Computed values

DFT (PBE) gives a (010)-oriented surface of CoNiSi (Pnma, no. 62) (film 3.6 angstroms in thickness) a work function of 4.49 eV.
r2SCAN meta-GGA predicts that a (010)-oriented surface of ZrTiNbN3 (Imm2, no. 44) (film 8.8 angstroms in thickness) has a work function of 2.59 eV.
r2SCAN meta-GGA predicts that the (11-20) surface of TiMoC2 (R-3m) (4.5 Å film) has a work function of 4.17 eV.
DFT (PBE) gives a (11-20)-oriented surface of CuZnS2 (P3m1, no. 156) (film 9.4 angstroms in thickness) a work function of 5.81 eV.
PBE+D3(BJ) predicts that a sheet of HfSnS2Se2 (P2/m) (1 layer) has a work function of 5.88 eV.
DFT (PBEsol) predicts that a (001)-oriented surface of Ta4InTe4Se4 (F-43m, no. 216) (film 5.5 angstroms in thickness) has a work function of 4.51 eV.
When InAs (zincblende, F-43m) is measured, the work function is 4.55 eV. PBE+D3(BJ) gives a (001)-oriented surface of B1 InAs (film 17.3 angstroms in thickness) a work function of 4.55 eV.
DFT-LDA predicts that an atomically thin sheet of Cd2AsI (P3m1, no. 156) (thickness of 3 layers) (remark: doubtful) has a work function of 4.55 eV.
DFT-LDA predicts that substitutional gallium on the niobium site in a sheet of NbMoSe4 (doped with 16.7% gallium) has a work function of 5.69 eV.
DFT (PBE) predicts that a slab model of the (11-20) surface of CdSnSb2 (~7 Å thick, indexed on the ordered crystal's axes) has a work function of 4.74 eV.
rSCAN gives the (001) surface of InGaBi2 (P42/nmc) (9.9 Å film) a work function of 4.66 eV.
DFT-LDA gives a (010)-oriented surface of PdNiSi2 (Pmn2_1, no. 31) (film 16.1 angstroms in thickness) a work function of 5.01 eV.